DFT results

| formula | space group | case | functional | remark | substitution energy [eV] |
|---|---|---|---|---|---|
| monoclinic Hf$_{2}$TiPt$_{2}$Ni$_{2}$As$_{4}$ | Pm | Pd$_{\mathrm{Ni}}$ (9-fold site), 1 in 6 | MACE-MPA-0 (machine-learned potential) | - | 0.13 |
| trigonal Cu$_{2}$Al$_{3}$ | P-3m1 | Hf$_{\mathrm{Al}}$ (11-fold site), 1 in 27 | PET-MAD-S 1.6 (machine-learned potential) | - | 0.87 |
| trigonal ScCoZn | P31m | Pt$_{\mathrm{Co}}$ (next to 6 Sc and 3 Zn), 1 in 9 | DFT (PBEsol) | - | -1.78 |
| Ba2TaRuO6 | P4/mmm | N substituting for O (next to 2 Ta), 1 in 24 | SevenNet-l3i5 (machine-learned potential) | - | 3.39 |
| cubic Ti$_{2}$NbIn | Fm-3m | Mn$_{\mathrm{Ti}}$, 1 in 16 | SevenNet-0 (machine-learned potential) | - | 0.27 |
| rhombohedral CdInSbTe | R3m | Si$_{\mathrm{Sb}}$, 1 in 7 | r2SCAN meta-GGA | doubtful | 1.46 |
| orthorhombic Ru$_{2}$Si | Pnma | Li$_{\mathrm{Si}}$, 1 in 8 | HSE06 hybrid DFT | - | 3.18 |
| monoclinic Ag$_{2}$GeSTe$_{2}$ | Cm | Hg$_{\mathrm{Ag}}$, 1 in 12 | r2SCAN+D3(BJ)-ATM | doubtful: it includes the strain energy of another functional's geometry | 0.13 |